Computed values

* a-InGaO (In:Ga = 1:2), In atom (bonded to 5 O; 2.89 Å from the defect) at an O vacancy holding one H (charge -1; as H on metal; the missing O was bonded to 1 In and 2 Ga; nearest metals Ga at 1.7 Å, Ga at 1.9 Å, In at 2.2 Å, In at 3.2 Å and Ga at 3.5 Å): HSE06 on r2SCAN geometries (remark: such values missed their lab check, which had only other elements; a learned potential made the glass; the structure isn't a minimum in HSE06; metals trap two of the electrons, and in HSE06 such forms are almost never as stable as charge +1) ¹¹⁵In nuclear quadrupole coupling constant (C_Q) -169 MHz
* SiO2 on Si(001) (model 3), O dangling bond (backed by one Si) with Cl in place of the O (charge 0; 5.5 Å into the amorphous SiO2 from the interface; nearest its centre are Cl at 0.0 Å, Si at 2.0 Å and O at 2.9 Å) in a stack: PBEsol on HSE06 geometries (remark: atoms' shifts narrowly missed their lab check; one small model of the interface) defect-induced initial-state O 1s core-level shift for one atom 3.4 Å from the defect center -0.08 eV, defect-induced initial-state Si 2p core-level shift for one atom 3.6 Å from the defect center -0.19 eV, initial-state O 1s core-level shift (CLS) in binding energy due to the defect for a single atom at 3.7 Å from its centre (lower in value of 2 inequivalent sites there) 0.04 eV, initial-state O 1s BE shift due to the defect for the atom with the higher of 2 distinct values 3.7 Å from its center 0.12 eV, defect-induced ΔE_B(Si 2p) (initial state, averaged over 2 atoms 3.8 Å from the defect center, lower of 2 distinct values there) 0.10 eV, initial-state Si 2p BE shift due to the defect for the atom with the higher of 2 distinct values 3.8 Å from its center 0.17 eV
* gas-phase insertion Ti(N(CH3)2)2Cl2 + SiCl2 → Ti(N(CH3)2)2(SiCl3)Cl: r2SCAN-D4//ωB97X-D3(BJ) (remark: the same calculation in ωB97M-V missed its lab check on transition metals' reaction enthalpies) enthalpy change from reactants to products at 298 K -95.1 kJ mol⁻¹
* Si vacancy with added 3 H near the interface of Si₄O₅N₂ on Si(001), z = 1.0 Å into Si, with z = 0 at interface 1: HSE06 (remark: one site in one model) net spin moment of the cell at charge +2 1 Bohr magnetons, max. Hirshfeld spin per atom (Si, q = +2) 0.49 Bohr magnetons
* freestanding ZnO thin film with (101̄0) orientation and 6 cation layers derived from the wurtzite structure (P63mc), 2×1 in-plane supercell, bare slab, 1 In replacing Zn plus 1 N replacing O in a 34 Å² cell, dopants one cation layer below the surface: LDA on r2SCAN+rVV10 geometries (remark: not checked against measurements) solution energy (taking up bixbyite In2O3 and NH3 and giving off wurtzite ZnO and H2O) 1.858 eV per In, E_vac offset change vs. undoped film (dopant-side face − far face) -0.01 eV
* InP in F-43m, P vacancy at the perfect screw dislocation, Burgers vector 1/2⟨110⟩, line along ⟨110⟩, core structure: glide set, reconstructed with a double period, one defect per 16.7 Å of line: dielectric-dependent r2SCAN hybrid on r2SCAN geometries (remark: the same calculation in r2SCAN missed its lab check in Si; may include the metastable core's own relaxation) E_b to the dislocation (q = +1, E_b > 0 attractive) 1.64 eV
* clean bixbyite In₂O₃(111) surface, Hf atom (bonded to 3 N and 5 C, and to O of the surface) of intact adsorbed HfCp(NMe2)3, areal coverage of 0.56 per square nanometer: PBEsol ΔSCF on r2SCAN+rVV10 geometries (remark: not checked against measurements; at best metastable, as a reacted form is lower; less sure for a transition metal in a compound) binding-energy shift of the Hf 4f7/2 photoemission line relative to the Hf site bonded to 3 N and 5 C in the gas-phase HfCp(NMe2)3 precursor 1.10 eV
* OH⁻-induced splitting of Ge(OH)₃-OGe(OH)₃ (GeO₂ model cluster) at its Ge–O bond under aqueous conditions, 1 explicit waters beyond the reactants, c(etchant) = 1 mol/L, associative: B3LYP-D4/C-PCM (remark: this method missed its lab check; with so few waters the barrier may be far off) increase in Gibbs energy at 25 °C across the pair of points setting the barrier in ωB97M-V 30.3 kJ mol⁻¹
* β-trisilicon tetranitride, substitutional aluminum impurity at the silicon site next to hydrogen at an interstitial site (Al_Si–Hᵢ), total magnetic moment 0 μB for q = 0 and 1 μB for q = -1, metastable configuration at q = 0: HISS (remark: a lower electronic state was found; one charge is never the lowest (negative U); one vibration describes it poorly; such values missed their lab check) Huang-Rhys parameter for charge state 0, from the relaxed geometry of charge state -1 16, effective vibrational energy ħΩ of the charge 0 state along the 0/-1 configuration coordinate 347 meV, effective vibrational energy ħΩ of the charge -1 state along the 0/-1 configuration coordinate 64 meV
* low-cristobalite SiO₂(101) with 4.9 single silanol groups per square nanometre, reaction O-AlMe(OiPr)* + OH → O-Al(OH)(OiPr)* + Me (ligand's substitution by a radical; following O-H* + AlMe2(OiPr) → O-AlMe(OiPr)* + CH4; the grafted Al is bonded to one O and one OH of the surface), surface supercell of 1.63 nm²: ωB97M-V//r2SCAN+rVV10 with a CCSD(T) cluster correction (remark: not checked against measurements; an electron probably moves on adsorption; the surface has already gained unpaired spins) adsorption energy before reaction, E(adsorbed) − E(separated) -1.64 eV
* bare (010)-oriented β-Ga₂O₃ surface, band of the Hf-O stretch of O bonded to two Ga and Hf (mixed with the Ga-O stretch of O bonded to two Ga and Hf; skeletal bend at Ga bonded to five O; one mode per cell) at the reacting site after the step HfCl4 → HfCl3* + Cl*, simulation cell of 1.4 nm²: rev-vdW-DF2 (remark: such values missed their lab check in r2SCAN+rVV10; other bonds also changed, which the equation doesn't show; the product may have lower forms) wave number (harmonic) 635 cm^-1
* iridium monosilicide in Pnma, vacancy-assisted platinum migration, Ir sublattice, paired with V_Ir, lattice parameters b < a < c: RPBE on r2SCAN geometries (remark: not checked against measurements; an upper bound; activation energies built on it missed their lab check) diffusion barrier along [010] 2.76 eV, upper bound on the migration barrier for three-dimensional diffusion 2.89 eV, peak energy of the highest impurity–vacancy exchange step, measured from the most strongly bound impurity–vacancy pair 2.55 eV
* an O vacancy near the interface of GeO2 on Ge(001), 1.9 Å into the amorphous GeO2 from interface 1, at a site bonded to 2 Ge: HSE06 (remark: one site in one model; shallow levels aren't counted) defect charge stable across the Ge bandgap 0.00 e
* ZB gallium monoarsenide, gallium antisite on the arsenic site next to a substitutional oxygen impurity at the arsenic site (Ga_As–O_As), charge 0, spin 1/2, about C1 symmetry, nucleus: As with 4 Ga at 2.45 to 2.50 Å, 4.04 Å from the atom with the most spin: HSE06 C_Q(⁷⁵As) 17.2 MHz, η 0.80, atomic spin population (Voronoi partitioning) 0.060 electrons, PAW-sphere s spin population of the atom 0.003 electrons, PAW-sphere p spin population of the atom 0.031 electrons, d contribution to the site's PAW-sphere spin magnetisation 0.001 electrons
* the gas-phase protolysis NiCp2 + CH3CH2OH → Ni(CH3CH2O)Cp + CpH: transition-state theory with Eckart tunneling on ωB97M-V//ωB97X-D3(BJ) (remark: this method missed its lab check on rates) log10(k_∞/cm³ molecule⁻¹ s⁻¹) at 100 °C -27.7, log10(k_∞/cm³ molecule⁻¹ s⁻¹) at 200 °C -24.9, log10(k_∞/cm³ molecule⁻¹ s⁻¹) at 300 °C -23.0, log10(k_∞/cm³ molecule⁻¹ s⁻¹) at 400 °C -21.7
* CH₃CHO* on Al/Ru-terminated RuAl(110): rev-vdW-DF2 shortest adsorbate-to-substrate C–Ru bond distance 2.17 angstrom, shortest adsorbate-to-substrate H–Ru bond distance 1.75 angstrom, shortest adsorbate-to-substrate O–Al bond distance 1.90 angstrom, shortest adsorbate-to-substrate O–Ru bond distance 2.25 angstrom, r_max(C–H), adsorbate-internal bonds 1.28 angstrom, d_C–C of the adsorbed species 1.51 angstrom
* CHC* → C2* + H* on η2-CuAl(001) (Al/Cu-terminated, axis convention b < c < a): harmonic transition-state theory on optB88-vdW//rev-vdW-DF2 (remark: the same calculation in rev-vdW-DF2 missed its lab check on barriers) log10 k_f(200 °C) in s⁻¹ 3.8, log10 k_f(300 °C) in s⁻¹ 5.3, log10 k_f(400 °C) in s⁻¹ 6.3, base-10 logarithm of the per-site reverse rate constant in s⁻¹ at 300 °C and unit coverages 7.0
* Cu substituting on the Co sublattice at the symmetric Σ9 (221)[11̄0] tilt grain boundary in C1 (fluorite) CoSi₂, one segregated atom for every 1.27 nm² of boundary: r2SCAN (remark: not checked against measurements) E_seg at the most stable segregation site, relative to a substitutional site in bulk CoSi₂ (negative if bound) -0.05 eV
* c-boron nitride, substitutional niobium impurity at the boron site (Nb_B): DD-RSH-CAM upper limit of the stable charge-state range 2 e, lowest stable charge state 0.00 e
* baddeleyite-type hafnium(IV) oxide, substitutional silicon impurity at the hafnium site next to a substitutional tungsten impurity at the hafnium site (Si_Hf–W_Hf), total magnetic moment 1 μB for q = +1 and 2 μB for q = 0, metastable configuration at q = 0: HSE06 (remark: the host also self-traps holes; such energies were too low in their lab check) vertical emission energy for recombination of a valence band hole with the defect in charge state 0 3.03 eV, Franck-Condon photoionization energy for hole release from charge +1 4.98 eV
* single magnesium adatom at a close-packed step of Au(100): transition-state theory on PBEsol with r2SCAN+rVV10's prefactor (remark: the same calculation in r2SCAN+rVV10 missed its lab check on barriers) per-path rate constant for interlayer hopping down the step at 25 °C 0.0045 s⁻¹, per-path rate constant for interlayer hopping down the step at 100 °C 5.1 s⁻¹, per-path rate constant for interlayer hopping down the step at 250 °C 15000 s⁻¹, per-path rate constant for interlayer hopping down the step at 400 °C 1.3e+06 s⁻¹
* first intermediate in the aqueous cleavage of the Si-Si bond of SiF3-SiH3 (a cluster model of silicon) by HF2⁻ with NH4⁺, 3 further explicit waters, etchant at 1 mol/L, its parts already together, associative path; at this point: adduct: B3LYP-D4/C-PCM r(Si–Si_leaving) 2.345 angstrom
* shorted FeCAP made of (001)-oriented Pca21 ZrO₂ and Mo(110) electrodes, 8 cation planes thick, bcc Mo strained to fit the film, abrupt single-domain model, polarization counted from cubic fluorite, with 1/2 O removed for each outermost cation at its top interface, polarized away from the top interface: PBEsol on r2SCAN+rVV10 geometries (remark: not checked against measurements) ΔΦ_Bn (top interface, vs. stoichiometric interface) -0.06 eV
* clean (110) surface of molybdenum, surface Mo atom (bonded to 10 Mo, and to O of the adsorbate; 0.1 Å above the adsorbate-free surface's top heavy atom; one of 2 alike) beside intact adsorbed BuPO3H2, areal coverage of 0.65 per square nanometer: r2SCAN+rVV10 smallest bond length d(Mo–Mo) 2.66 angstrom, d_max(Mo–Mo) 3.18 angstrom, substrate–adsorbate bond distance d(Mo–O) 2.25 angstrom
* the reaction SiClOCH3* → CH3O* + SiCl* on Si-terminated HfSi(210) (axes b < c < a): RPBE//rev-vdW-DF2 transition-state energy relative to the adsorbed reactant 0.28 eV
* Nb4N3 in I4/mmm, Ca on Nb's site, the lowest of the inequivalent sites: PBEsol on r2SCAN geometries (remark: not checked against measurements) dissolution energy of Ca with elemental bulk Ca and Nb as reference states 0.56 eV
* ZrO₂:(Ga,V) in the polar Pca2₁ phase, on 9.38% and 9.38% of cation sites respectively, zero stress, single Zr₂₆Ga₃V₃O₆₄ SQS, homogeneous polarization switching via the tetragonal phase: r2SCAN+rVV10 (remark: not checked against measurements; the polar phase is strongly distorted; the tetragonal structure is distorted; the reversed state isn't stable) activation energy to reach the tetragonal phase 7.7 meV per formula unit
* clean (111) surface of rhodium, band of the bend of CH bonded to two C and Rh (the 5th highest in wavenumber of 6 such; 2 modes per cell) at the reacting site before the step C5H5* + H* → CpH (earlier: CpH dissociates at a bond to H), simulation cell of 1.0 nm²: PBEsol (remark: such values missed their lab check in r2SCAN+rVV10) harmonic vibrational frequency (intensity-weighted average) 869 cm^-1
* α-gallium mononitride, substitutional lithium impurity at the gallium site next to a substitutional tin impurity at the gallium site (Li_Ga–Sn_Ga), charge -1, Cs symmetry, local vibrational mode: the 8th highest of 9, in a phonon gap: r2SCAN fraction of the mode's kinetic energy localized on the defect's Li atom 0.28, fraction of the mode's kinetic energy on an N atom 2.00 Å from the defect's Li (larger fraction of 2 such atoms) 0.20, KE(N)/KE(mode) for N at 2.00 Å from defect Li (lower ratio of 2 such atoms) 0.17, fractional contribution to the mode kinetic energy from a Ga atom in the neighbourhood of the defect 0.06, angle between the c axis and the displacement of the defect Li atom 86 deg
* CoSi in P213, randomly placed interstitial N atoms, 6.2 per 100 lattice sites, begun with parallel moments: r2SCAN on PBEsol geometries (remark: this functional tends to overestimate metals' moments) DOS at E_F 0.28 states/(eV atom)
* tantalum heminitride in P3̄1m, bromine at an interstitial site (Brᵢ), most stable site, Br next to 6 Ta and 3 N, host Ta/N displaced off the lattice sites, Br taken from Br2 gas: r2SCAN+rVV10 on rescaled r2SCAN geometries (remark: not checked against measurements; the lowest interstitial has a host atom off its site, which may take a high barrier to reach; in the undisturbed crystal it would dissolve less, bind to vacancies more strongly and perhaps move faster; the small cell strains the interstitial, raising its energy) energy of solution ΔE_sol (ZPE not included) 7.44 eV, solution energy E_sol with r²SCAN ZPE 7.48 eV
* TiN(111)/o-Hf₀.₅Zr₀.₅O₂/TiN(111) capacitor with 5.6 excess O atoms/nm², Zr atom (bonded to 6 O at 2.05 to 2.26 Å and 1 F at 2.25 Å; bonded to the added F; 3.0 Å into the orthorhombic Hf0.5Zr0.5O2 from the electrode's outer plane that the polarization points away from) at interstitial F (2.1 Å into the orthorhombic Hf0.5Zr0.5O2 from the electrode's outer plane that the polarization points away from) in a stack: PBEsol ΔSCF on r2SCAN geometries (remark: atoms' shifts narrowly missed their lab check; one small model of the interface; the oxide has a head-to-head domain wall; without the defect, a final state screened by an electron from the metal, up to 1 eV under the poorly screened one; a final state screened by an electron from the metal, up to 1 eV under the poorly screened one) XPS binding-energy shift of Zr 3d from the same atom's defect-free value -0.08 eV, initial-state term of ΔE_B(Zr 3d) relative to the same atom in the defect-free model -0.27 eV, screening part of the defect-induced Zr 3d core-level shift (same atom, with vs. without the defect) 0.19 eV